When the O_i^× defect in ordered In0.375Ga0.125Al0.5Sb (Pm) (32-atom cell, from the pure elements) is calculated with r2SCAN+D3(BJ), the ΔEf is -2.3 eV. We ran HSE06 on the Va_Se^× defect in KBiSSe (R3m) (28-atom cell, from the pure elements) and found that its ΔEf is 2.2 eV. When a neutral Si-on-Ge antisite (next to 3 Ge and 1 Si) in SiGe (Imm2) (32-atom cell, Si-rich) is calculated with LDA, the ΔEf is 0.0 eV. We ran PBEsol on the Co_Li^× defect in lithium cobalt phosphate (LiCoPO4) (C2/c) (42-atom cell, from the pure elements) and found that its ΔEf is 4.3 eV.